First-principles data

Crystal & Functional & Strongest Raman line [cm-1] & Strongest Raman line percent of area & Strongest Raman line efficiency [×10⁻⁹ per cm per sr] & Total Raman efficiency [×10⁻⁹ per cm per sr] & Mean electronic permittivity \\
\hline
tetragonal spinel LiZnNbO$_{4}$ & r²SCAN & 810 & 30 & 340 & 1200 & 4.22 \\